Computed values

With PET-OMAD-S (machine-learned potential), we obtain for Al2NP [P-4m2] a single-crystal elastic constant C44 of 78.44 GPa, a Voigt-Reuss-Hill Poisson ratio ν_VRH of 0.272, a calculated Vickers hardness (empirical relation) of 9.985 GPa, a longitudinal sound velocity v_l (polycrystalline) of 8.715 km s⁻¹, a polycrystalline shear wave velocity of 4.878 km s⁻¹ and a Debye temperature from elastic constants of 658.7 K.